## V_Si near the interface of SiO2 on the polar faces of 4H-SiC, model 3, d = 0.6 Å into 4H-SiC at interface 1 (Si face (0001) facing SiO2), bonds to 3 C + 1 O
HSE06 hybrid DFT results
remark: one site in one model; this method missed its lab check
Fermi contact term of the C-13 hyperfine interaction on the highest-spin-density atom, charge state -2: 70.0 MHz

## C_O with added H near the a-SiO2/a-InGaZnO4 interface, at a depth of 4.0 Å in amorphous InGaZnO4 from interface 1
HSE06 hybrid DFT results
remark: one site in one model; the passivant doesn't stay bonded at the defect; its depth differs with its charge; this method missed its lab check
Fermi contact term of the C-13 hyperfine interaction on the highest-spin-density atom, charge state +6: 143.7 MHz

## interstitially incorporated O close to where the Al2O3 film meets the 4H-SiC(0001) substrate, C-face 4H-SiC(000-1)/Al2O3 interface 2, 5.0 Å on the 4H-SiC side, 1 C + 2 Si coordination for charge +2, 3 Si coordination for charge -2
HSE06 hybrid DFT results
remark: one site in one model; this method missed its lab check
Fermi contact term of the C-13 hyperfine interaction on the highest-spin-density atom, charge state +1: 78.3 MHz